Computed values

We ran r2SCAN+rVV10 on a surface W atom (bonded to 2 H and 10 W; level with the adsorbate-free surface's top heavy atom) beside the adsorbed product of the step H2 → H* + H* (H2 dissociates at a bond to H) on W(110) (clean surface) (0.88 nm⁻² coverage) (remark: the product may have lower forms) and found that its length of the W–H bond is 1.91 angstrom, its smallest bonded W–W distance is 2.69 angstrom and its upper end of the W–W bond-length range is 3.16 angstrom.